Compound & Symmetry & Functional & Remark & Intrinsic σ/τ at 300 K [×10¹⁸ per Ω m s] & Intrinsic σ/τ at 600 K [×10¹⁸ per Ω m s] & Intrinsic σ/τ at 900 K [×10¹⁸ per Ω m s] \\
\hline
rhombohedral Bi₃O₃S & No. 148 & r2SCAN with spin–orbit coupling & The undoped crystal's own electrons and holes change the coefficient by 10 μV/K or more up to 10²¹ per cm³ at 300 K, up to 10²¹ at 600 K and up to 10²¹ at 900 K, and the second set's often at heavier doping and lower temperature too. Those values hang on the overlap, and on giving electrons and holes the same relaxation time. r2SCAN can close a real gap. HSE06 gives these bands no gap & 48 & 53 & 55 \\